Calculated properties

Within r2SCAN meta-GGA, P interstitial in a-Ti37Al27C36 (initially placed in the largest voids and relaxed, averaged over sites) (remark: this method missed its lab check; a learned potential made the glass; an estimate, as the glass settled further at some sites; single hops understate the barrier to diffusion) is found to have an E_sol at the saddle point of the easiest hop, referenced to bulk P of 0.59 eV.

Zn interstitial in a-Ir45Ta55 (initially placed in the largest voids and relaxed, averaged over sites) was studied in RPBE on r2SCAN geometries (remark: not checked against measurements; a learned potential made the glass; other atoms move most in some hops), where its E_sol at the saddle point of the easiest hop, referenced to bulk Zn equals 1.60 eV.

Mo interstitial in a-Ru46W28N26 (initially placed in the largest voids and relaxed, averaged over sites) was studied in RPBE on r2SCAN geometries (remark: the same calculation in r2SCAN missed its lab check; a learned potential made the glass; other atoms move most in some hops; some hops don't start from their lowest state; an estimate, as the glass settled further at some sites; single hops understate the barrier to diffusion), where its E_sol at the saddle point of the easiest hop, referenced to bulk Mo equals 1.55 eV.